DFT results

Q: What does PBEsol give for lithium-site gold in Li$_3$BaNb$_4$O$_{12}$ (Im-3, #204) (site fraction 1/6)?
A: The density of states within about 0.4 eV of the Fermi level is 0.144 states/eV per atom.

Task: estimate the HSE06 result for Al2B4SbPAs4 (Cm).
Answer: calculated band gap 0.82 eV

Q: What does HSEsol give for Hf$_5$Si$_3$ (P6$_3$/mcm, #193)?
A: The density of states within about 0.4 eV of the Fermi level is 0.354 states/eV per atom.

Q: What does vdW-DF2 give for ZnPbF$_6$ (R-3, #148)?
A: The calculated smallest direct gap is 2.020 eV.

Q: What does HSE06 give for tin-site antimony (site 2 of 5) in Sn$_5$Ge$_7$ (Cm, #8) (site fraction 1/10)?
A: The density of states within about 0.4 eV of the Fermi level is 0.175 states/eV per atom.

Q: What does HSE06 give for titanium disilicide (C2/c, #15)?
A: The density of states within about 0.4 eV of the Fermi level is 0.200 states/eV per atom.

Task: estimate the PBEsol result for a neutral Hf vacancy in Hf2Mn3Ge (R-3m) (24-atom cell).
Answer: density of states within about 0.4 eV of the Fermi level 1.155 states/eV per atom

Task: estimate the r2SCAN+rVV10 result for the (010) surface of PtGeTe (Pca21) (18.9 Å film) (remark: doubtful: the gap is so narrow that the bands may be crossed or inverted).
Answer: calculated band gap 0.06 eV

Task: estimate the HISS result for Cd2SnSiP4 (I-4).
Answer: calculated smallest direct gap 2.393 eV and hole mass (harmonic mean over directions) 0.356 m_e

Task: estimate the PBEsol result for lutetium-site tungsten in zircon-type lutetium orthovanadate (dopant: W, 25%).
Answer: net spin moment of the cell 1 μB and largest spin moment on one atom 0.793 μB

Task: estimate the PBEsol result for neutral oxygen in an interstitial position in NbPtB (Cmcm, #63) (30-site supercell).
Answer: density of states within about 0.4 eV of the Fermi level 0.375 states/eV per atom

Q: What does r²SCAN give for a neutral aluminum-on-scandium antisite (site 2 of 2) in YSc$_4$AlN$_6$ (P2/m, #10) (relative to the pure elements, supercell of 24 atoms)?
A: The formation energy is 2.33 eV.

Task: estimate the HSE06 result for silicon-site rhenium in orthorhombic beryllium silicon nitride (site fraction 1/8) (remark: doubtful: two programs disagree under PBEsol).
Answer: largest spin moment on one atom 0.500 μB

Q: What does PBEsol give for germanium-site gallium (next to 1 Ge, 1 Si and 2 Sn) in Sn$_5$Ge$_2$Si$_9$ (P1, #1) (site fraction 1/4)?
A: The lattice constant a is 4.006 Å, the lattice constant b is 7.175 Å, the lattice constant c is 14.09 Å, the mean distance from the doped site to its 4 nearest neighbours is 2.479 Å and the change in volume per atom is -0.216 %.

Task: estimate the HSE06 result for neutral xenon in an interstitial position in Hf$_5$IrGa$_2$ (Fmmm, #69) (32-site supercell).
Answer: density of states within about 0.4 eV of the Fermi level 0.625 states/eV per atom

Task: estimate the GAM result for KAuC$_2$ (C2/m, #12).
Answer: volume 24.6 Å³ per atom

Task: estimate the HSE06 result for the (11-20) surface of CsLaTe$_2$ (R-3m, #166) (4.7 Å thin film).
Answer: ionization energy 5.30 eV

Q: What does MACE-MPA-0 (machine-learned potential) give for sulfur-site antimony (site 1 of 2) in Zn$_2$STe (R3m, #160) (site fraction 1/8)?
A: The substitution energy is 1.85 eV.

Q: What does HSE06 give for the (11-20) surface of BaSrPt (P3m1, #156) (4.4 Å thin film) (remark: doubtful: the gap is so narrow that the bands may be crossed or inverted)?
A: The calculated band gap is 0.10 eV.

Task: estimate the HISS result for SrTiPt2Al (I-4m2).
Answer: density of states within about 0.4 eV of the Fermi level 0.650 states/eV per atom

Q: What does LDA give for aluminate sodalite Cd$_4$Al$_6$O$_{12}$S?
A: The calculated widest gap near the Fermi level is 2.704 eV and the calculated gap between filled and empty levels is 2.704 eV.

Task: estimate the MACE-MPA-0 (machine-learned potential) result for a neutral manganese-on-nickel antisite (site 2 of 5) in MnFeNi$_{14}$ (P4/mmm, #123) (relative to the pure elements, supercell of 32 atoms).
Answer: formation energy -0.54 eV

Q: What does BLYP give for a neutral palladium vacancy in V$_6$CoPd (Pm-3, #200) (32-site supercell)?
A: The density of states within about 0.4 eV of the Fermi level is 1.259 states/eV per atom.

Task: estimate the HSE06 result for sulfur-site nitrogen (site 2 of 5) in CdZn$_7$S$_5$Se$_3$ (P3m1, #156) (site fraction 1/15) (remark: doubtful: it includes the strain energy of another functional's geometry).
Answer: substitution energy 4.49 eV